Computed values

Within HSE06, Ni2Ir (space group P-6m2) (remark: doubtful) is found to have an energy of formation of 0.0 eV per atom. Within PET-MAD-S 1.6 (machine-learned potential), tetragonal Ga2SbSe4 (space group I4/m) is found to have an energy of formation of -0.4 eV per atom. Within PBEsol, tetragonal Cd4S3Se (space group I4/mmm) (-1% uniaxial strain along [100]) is found to have a density of states within about 0.2 eV of the Fermi level of 0.148 states/eV per atom, an energy relative to the unstrained cell of 0.726 meV/atom and a uniaxial stress, positive in tension of -1.155 GPa. Within PET-OMAD-S (machine-learned potential), tetragonal MgCdPt2In2 (space group P-4m2) is found to have a highest zone-centre vibration of the computed cell of 236.2 cm⁻¹ and an energy of mixing from MgPtIn and CdPtIn in the F-43m structure of -3.352 meV/atom. Within PET-OMat-S+D3(BJ) (machine-learned potential), tetragonal Cu2CaGeTe4 (space group I-42m) is found to have a volume of 29 Å³ per atom. Within PBEsol, rhombohedral HgIn4P4Se (space group R3m) is found to have a volume of 26 Å³ per atom. Ag5Sn (space group R32) was studied in MACE-MPA-0 (machine-learned potential), where its volume equals 19 Å³ per atom. NaLi2V3O6 (space group Cm) was studied in LDA+U, where its calculated band gap equals 0.8 eV. cubic YScAl4 (space group F-43m) was studied in PBEsol+SOC, where its density of states within about 0.2 eV of the Fermi level equals 0.641 states/eV per atom. Within PBEsol, rhombohedral GaAl3SbAs3 (space group R3m) is found to have a volume of 24 Å³ per atom. Within PBEsol, cubic FeNbF6 (space group Fm-3m) (+0.5% biaxial strain in the (001) plane) is found to have a density of 3.397 g/cm³, a mean distance to the nearest neighbour of 1.974 Å, a shortest distance from Fe to its first shell of neighbours of 2.020 Å, a longest distance from Fe to its first shell of neighbours of 2.045 Å and a strain normal to the (001) plane of -0.200 %. TaVC2 (space group Pmmn) was studied in r2SCAN, where its volume equals 10 Å³ per atom. orthorhombic CsLiCdTeSe (space group C2221) was studied in SOGGA, where its energy of formation equals -0.9 eV per atom. orthorhombic Si2CGe (space group Pmm2) (-1.5% uniaxial strain along [010]) was studied in HSE06, where its volume equals 15 Å³ per atom. Within PET-OMAD-S (machine-learned potential), orthorhombic TiNbW2N4 (space group Amm2) is found to have a shear modulus (Hill average) of 199.6 GPa, a Young's modulus (Hill average) of 496.1 GPa, a Poisson's ratio (Hill average) of 0.243, a longitudinal speed of sound in a polycrystal of 7.094 km/s, a transverse speed of sound in a polycrystal of 4.136 km/s and an elastic Debye temperature of 633.1 K. Within r2SCAN, TaTiSi (space group P-62m) (on the lattice of ZrTiSi) (remark: doubtful) is found to have a resistivity at 300 K of 169 μΩ cm.